monoclinic Ni9Hf7Ti2 [Cm]
functional: MACE-MPA-0 (machine-learned potential)
ω_max(Γ) of the simulation cell: 191.6 cm^-1